Simulation summary

With LAK on r²SCAN geometries, we obtain for substitutionally In-doped w-CdSe (P6₃mc), In_Cd at 1.39% site fraction of the Cd sublattice, 2.4×10²⁰ cm⁻³ (periodic array of neutral dopants, at the undoped r2SCAN+rVV10 lattice, no spin-orbit coupling) (remark: the same calculation in HSE06 missed its lab check) a computed change in the band gap on doping (between the host-like band edges) of -0.033 eV.
Calculations on the surface reaction CH3CH2C_ads → CH3CHC_ads + H_ads on single-crystal Ir(100) with r²SCAN+rVV10//rev-vdW-DF2 (remark: not checked against measurements) yield a reaction energy (each species adsorbed separately) of -0.12 eV.
Calculations on the band of the antisymmetric C-H stretch of CH2 bonded to C and Zn (mixed with the antisymmetric C-H stretch of CH3 bonded to C; one mode per cell) at the reacting site after the step ZnEt2 → ZnEt* + Et* on bare rhodium (111) substrate (1.0 nm² cell) with r²SCAN+rVV10 (remark: not checked against measurements; the product may have lower forms) yield an infrared intensity (per cell, field normal to the surface) of 0.2 km/mol.
With r2SCAN, we obtain for TiB2 (P6/mmm) (AlB2-type structure, in tension along [2-1-10], other stresses relaxed) a lowest phonon frequency (over a small supercell's wavevectors without the translations, negative if imaginary, at 15% tensile strain) of 5.66 THz and a lowest phonon frequency (over a small supercell's wavevectors without the translations, negative if imaginary, at 17.5% tensile strain) of 4.90 THz.
Calculations on a Zn atom (neighbours O at 1.88, 2.06 and 2.07 Å; H at 1.61 Å; nearest metal Zn at 2.76 Å; 1.61 Å from the defect) at an O vacancy holding two H (charge 0; as two H on metals; the missing O was bonded to 1 In, 1 Ga and 2 Zn; nearest metals In at 2.1 Å, Zn at 2.1 Å, Zn at 2.1 Å, Ga at 2.5 Å and Zn at 3.4 Å) in amorphous In-Ga-Zn-O (In:Ga:Zn = 1:1:2) with LAK ΔSCF on r²SCAN geometries (remark: not checked against measurements; a learned potential made the glass) yield a core-level Zn 2p binding-energy shift (relative to its element's mean in the defect-free film) of 0.17 eV.
Calculations on a pair of substitutional silicon (replacing ruthenium) and interstitial hydrogen atoms in Ru (ruthenium metal) (P6_3/mmc) (96-site supercell) with PBEsol on rescaled r²SCAN geometries (remark: not checked against measurements) yield a binding energy (of the most stable configuration found, positive if they attract) of 0.039 eV.
With G0W0@ωB97X-D3(BJ)//ωB97X-D3(BJ), we obtain for gaseous nBu (name: butyl radical) (remark: not checked against measurements) a binding energy of occupied level 13 (counted from the highest, with levels of like energy grouped) of 25.4 eV.
With LAK on r²SCAN geometries, we obtain for an O atom (bonded to 1 In and 3 Zn; 3.85 Å from the defect) at interstitial H (charge +1; as a hydroxyl; nearest metals Zn at 2.3 Å, Ga at 2.5 Å, Zn at 2.5 Å, In at 2.7 Å and Ga at 2.9 Å) in amorphous In-Ga-Zn-O (In:Ga:Zn = 2:1:2) (remark: such values missed their lab check; a learned potential made the glass) a quadrupole coupling C_Q of ¹⁷O of 1.82 MHz.